DFT results

formula & case & method & remark & result \\
\hline
CH$_2$CHCH$_2$ adsorbed on Si-terminated MnP-type RhSi(011) (axes b < a < c) precovered with 10.1 Si per nm² & lateral cell area: 1.58 nm² & rev-vdW-DF2 & the surface itself rearranges; an adsorbed state may be short-lived; the search may have missed a lower arrangement of the layer & d$_{min}$(C–Si), adsorbate C to surface Si 1.90 Å; length of the longest C-H bond within the adsorbed species 1.11 Å; intra-adsorbate C–C bond length 1.53 Å \\
CH$_2$ adsorbed on the Si-terminated NiSi$_2$(111) surface pre-covered by 7.8 O nm⁻² & lateral cell area: 1.15 nm² & rev-vdW-DF2 & the surface itself rearranges; the layer rearranges into a lower form than its reference; an adsorbed state may be short-lived; the layer has a lower arrangement that the search missed; the search may have missed a lower arrangement of the layer; may include a further rebuilding of the surface & d$_{min}$(C–Si), adsorbate C to surface Si 1.82 Å; d$_{min}$(C–Ni), adsorbate C to surface Ni 2.13 Å; C-H bond length of the adsorbed species 1.10 Å \\
CH$_3$ adsorbed on (112)-oriented, Si-terminated tetragonal MoSi$_2$ after prior adsorption of 6.5 Br atoms/nm² & lateral cell area: 1.24 nm² & rev-vdW-DF2 & the surface itself rearranges; the layer rearranges into a higher form than its reference, and a lower one may exist; the layer has a lower arrangement that the search missed & d$_{min}$(C–Si), adsorbate C to surface Si 1.88 Å; C-H bond length of the adsorbed species 1.10 Å \\